HMe-amd adsorbed on Al/Ir-terminated IrAl(110), HMe-amd: N,N'-dimethylacetamidine
functional: detailed balance with unit sticking on optB88-vdW//rev-vdW-DF2
remark: the same calculation in rev-vdW-DF2 missed its lab check on binding energies
log10 of the thermal desorption rate constant k_des in s⁻¹ at 200 °C: 3.1
log10 of the thermal desorption rate constant k_des in s⁻¹ at 300 °C: 6.1
log10 of the thermal desorption rate constant k_des in s⁻¹ at 400 °C: 8.2

Al(CH2CHCH2)I2 on Al/Ni-terminated NiAl(110)
functional: detailed balance with unit sticking on RPBE//rev-vdW-DF2
remark: the same calculation in rev-vdW-DF2 missed its lab check on binding energies; a bond is so stretched that an adsorbate may be little more than its pieces; some starts fell apart, so it may be short-lived
log10 of the thermal desorption rate constant k_des in s⁻¹ at 200 °C: 10.5
log10 of the thermal desorption rate constant k_des in s⁻¹ at 300 °C: 11.8
log10 of the thermal desorption rate constant k_des in s⁻¹ at 400 °C: 12.7

CH3NH2 adsorbed on Al/Rh-terminated RhAl(110)
functional: detailed balance with unit sticking on RPBE//rev-vdW-DF2
remark: the same calculation in rev-vdW-DF2 missed its lab check on binding energies
log10 of the thermal desorption rate constant k_des in s⁻¹ at 200 °C: 12.2
log10 of the thermal desorption rate constant k_des in s⁻¹ at 300 °C: 12.9
log10 of the thermal desorption rate constant k_des in s⁻¹ at 400 °C: 13.3

c-CH2CH2CH2CH2CH2CH2CHCH/Rh(211)
functional: detailed balance with unit sticking on optB88-vdW//rev-vdW-DF2
remark: the same calculation in rev-vdW-DF2 missed its lab check on binding energies
log10 of the thermal desorption rate constant k_des in s⁻¹ at 200 °C: -4.2
log10 of the thermal desorption rate constant k_des in s⁻¹ at 300 °C: -0.4
log10 of the thermal desorption rate constant k_des in s⁻¹ at 400 °C: 2.3

MoH2Cp2 adsorbed on Mo/N-terminated β-Mo2N(001)
functional: detailed balance with unit sticking on r2SCAN+rVV10//rev-vdW-DF2
remark: the same calculation in rev-vdW-DF2 missed its lab check on binding energies
log10 of the thermal desorption rate constant k_des in s⁻¹ at 200 °C: -27.6
log10 of the thermal desorption rate constant k_des in s⁻¹ at 300 °C: -19.5
log10 of the thermal desorption rate constant k_des in s⁻¹ at 400 °C: -13.9

F adatom on Si-terminated NiSi2(111)
functional: detailed balance with unit sticking on r2SCAN+rVV10//rev-vdW-DF2
remark: the same calculation in rev-vdW-DF2 missed its lab check on binding energies
log10 of the thermal desorption rate constant k_des in s⁻¹ at 200 °C: -41.9
log10 of the thermal desorption rate constant k_des in s⁻¹ at 300 °C: -32.0
log10 of the thermal desorption rate constant k_des in s⁻¹ at 400 °C: -25.1

MoO2Cl2 adspecies on the Si termination of tetragonal MoSi2(112)
functional: detailed balance with unit sticking on optB88-vdW//rev-vdW-DF2
remark: the same calculation in rev-vdW-DF2 missed its lab check on binding energies; some starts fell apart, so it may be short-lived
log10 of the thermal desorption rate constant k_des in s⁻¹ at 200 °C: -13.2
log10 of the thermal desorption rate constant k_des in s⁻¹ at 300 °C: -7.8
log10 of the thermal desorption rate constant k_des in s⁻¹ at 400 °C: -4.0

CH3CHNCH3 adsorbed on the Ru(10-11) surface
functional: detailed balance with unit sticking on optB88-vdW//rev-vdW-DF2
remark: the same calculation in rev-vdW-DF2 missed its lab check on binding energies
log10 of the thermal desorption rate constant k_des in s⁻¹ at 200 °C: -4.3
log10 of the thermal desorption rate constant k_des in s⁻¹ at 300 °C: -0.3
log10 of the thermal desorption rate constant k_des in s⁻¹ at 400 °C: 2.4